Computed values

## RbAg2AuS2 (C2/m)
DFT (PBEsol) results
remark: without LO-TO splitting
maximum zone-center phonon frequency (no LO-TO splitting): 354 cm^-1

## TiNiCuIn (F-43m)
OFR2 results
V/N: 14.2 Å³ per atom

## Ca2Ag8ZnHg (P-6m2)
HSE06 hybrid DFT results
theoretical Eg: 0.00 eV

## lithium orthovanadate (I-42m)
HSE06 hybrid DFT results
lowest Γ-point phonon frequency excluding acoustic modes (imaginary reported as negative): 248.4 cm^-1

## NbSnS4 (P2/m)
r²SCAN+rVV10 results
average DOS within approximately ±0.4 eV of the Fermi level: 0.356 states/eV per atom

## Pd5Ag3 (Cmmm), -0.8% uniaxial strain along [010]
PET-OMAD-S (machine-learned potential) results
V/N: 15.2 Å³ per atom

## YNi3Ag2 (P6/mmm)
HSE06 hybrid DFT results
lowest Γ-point phonon frequency excluding acoustic modes (imaginary reported as negative): -70.10 cm^-1

## Al2W5 (R-3m)
DFT (PBEsol) results
average DOS within approximately ±0.2 eV of the Fermi level: 0.772 states/eV per atom
modulus of rigidity (Hill average): 77.52 GPa
polycrystalline Young's modulus (Hill): 208.7 GPa
C11: 386.1 GPa
C12: 166.2 GPa
C13: 116.9 GPa

## PtAg5 (P-62m)
r2SCAN meta-GGA results
ΔHf: -0.01 eV atom⁻¹

## Cs3RbTe2 (P-4m2), +1.5% biaxial strain in the (001) plane, other dimensions held
r²SCAN+D3(BJ) results
lowest Γ-point phonon frequency excluding acoustic modes (imaginary reported as negative): 36.97 cm^-1
orientationally averaged electronic relative permittivity εr,∞: 3.268
direction-averaged n(0): 1.808
Δn (ne − no): -0.003

## IrPTe (Pca21)
r2SCAN meta-GGA results
lowest Γ-point phonon frequency excluding acoustic modes (imaginary reported as negative): 114.1 cm^-1
orientation-averaged phonon thermal conductivity at room temperature: 31.36 W/(m K)
κl,avg (300 K, no isotope scattering): 34.27 W/(m K)

## Cd3ZnSe3Te (Cm)
GLLB-SC results
hole eff. mass (directional harmonic avg.): 0.262 m_e

## CaZnSi (C2/m)
r²SCAN+SOC results
theoretical Eg: 0.00 eV

## RuPt (P-6m2)
DFT-LDA results
average DOS within approximately ±0.2 eV of the Fermi level: 1.327 states/eV per atom
mean Fermi velocity ⟨vF⟩: 3.765 10⁵ m/s

## SrCaRuH6 (F-43m)
PET-MAD-S 1.6+D3(BJ) (machine-learned potential) results
ΔHf: -0.69 eV atom⁻¹

## Ti4WIr3 (I4/mmm)
DFT (PBEsol) results
C33: 404.7 GPa
C44: 103.2 GPa
isotropic Poisson ratio (VRH): 0.344
aggregate compressional wave velocity VP: 5.118 km s⁻¹
shear sound speed (polycrystalline): 2.497 km s⁻¹
elastic Debye temperature θD: 340.9 K